First-principles data

Q: What does r²SCAN+SOC give for a sheet of WReS$_3$Te (remark: doubtful)?
A: The work function is 4.4 eV.

Task: estimate the DFT (PBEsol) result for a sheet of ZnSc2S4 (on the lattice of ZnAl2S4) (remark: doubtful).
Answer: work function 6.8 eV

Task: estimate the RPBE result for a sheet of VNBr (on the lattice of NbNBr).
Answer: work function 5.1 eV

Task: estimate the vdW-DF2 result for a sheet of ZrReSe4.
Answer: work function 5.8 eV

Q: What does HSEsol give for a sheet of WTe$_2$ (on the lattice of SnTe2) (remark: doubtful: this k-mesh is coarse for a metal)?
A: The work function is 5.2 eV.

Task: estimate the optB88-vdW result for a sheet of WTiSe$_4$.
Answer: work function 5.7 eV

Q: What does r2SCAN meta-GGA give for a sheet of NbWSe$_4$ (+1% biaxial strain in its plane)?
A: The work function is 5.5 eV.

Q: What does DFT (PBE) give for a sheet of WSe$_2$ (remark: doubtful)?
A: The work function is 4.9 eV.